DFT-PBEsol predicts that SnCe3O8 [Pm-3m, cubic] has a mean atomic volume of 12.7 Å^3/atom.
DFT-HSE06 gives InGa2BAs4 [R3m] a mean atomic volume of 21.9 Å^3/atom.
DFT-PBEsol gives Tl2KRbCl4 [P2/m, monoclinic] a mean atomic volume of 32.3 Å^3/atom.
MACE-MPA-0 (machine-learned potential) gives GaTeS [Cmcm, orthorhombic] (under 4.5 GPa pressure) a mean atomic volume of 22.3 Å^3/atom.